{"formula": "H2O2-induced Ge–N bond breaking without O–O dissociation at an oxidized germanium nitride surface in water (cluster model: GeF3-NHGe(OH)3)", "case": "with 3 extra explicit water molecules and 1 M etchant, via an associative route", "xc": "LC-ωPBE-D3(BJ)/SMD//B3LYP-D4", "remark": "this method missed its lab check; no saddle was found, so a constrained structure stands in for it", "Gibbs energy of the sixth transition state relative to the separated reactants (Ge-N breaks, 25 °C) [kJ/mol]": 9.3}